Formula & Case & Theory & Remark & ZPE(TS) − ZPE(initial state), H isotope [eV] & Zero-point energy contribution to the forward reaction barrier for deuterium [eV] & ΔZPE‡_rev (H) [eV] & ΔE$_{ZPE}$,rev (D) [eV] & Reaction ZPE change, products minus reactants, with ¹H [eV] & Zero-point energy contribution to ΔE of reaction, with deuterium [eV] \\
\hline
dangling bond of As3≡Ga• type near the In$_{0.5}$Ga$_{0.5}$As(110)/Al$_{2}$O$_{3}$ interface & 0.8 Å into the In0.5Ga0.5As from interface 2, the lower (110) face of In0.5Ga0.5As against Al2O3, total charge 0, reaction: Ga-H → H in one of that atom's back bonds & r2SCAN & one path at one site in one model; the bonds that change differ from those named; only H's modes are counted; not checked against measurements & -0.052 & -0.037 & -0.060 & -0.043 & 0.008 & 0.006 \\